First-principles data

| formula | symmetry | method | remark | result |
|---|---|---|---|---|
| CuAl2AsSe2 | No. 119 | PBEsol | - | conduction-band effective mass 0.13 m₀ |
| W2S3O3 | No. 12 | LDA | doubtful: it includes the strain energy of another functional's geometry | WO3–WS3 mixing energy (P4/nmm endmembers as reference) 25.39 meV per atom |